r²SCAN run on Mg₄NiZn₃ (space group P4/mmm) finished: real dielectric function ε1(633 nm) = -25, imaginary permittivity ε″ at 633 nm = 18
r²SCAN run on AuZn2Sn4 (space group R-3m) finished: real dielectric function ε1(633 nm) = -25, imaginary permittivity ε″ at 633 nm = 23